{"compound": "3R-calcium disilicide", "space_group": "R-3m, no. 166", "method": "PBEsol+D3(BJ)", "remark": "doubtful", "density of states within about 0.4 eV of the Fermi energy [states/eV per atom]": 0.227}
{"compound": "tetragonal TaWMo10", "space_group": "I4/mmm, no. 139", "method": "PBE+SOC", "density of states within about 0.4 eV of the Fermi energy [states/eV per atom]": 0.578}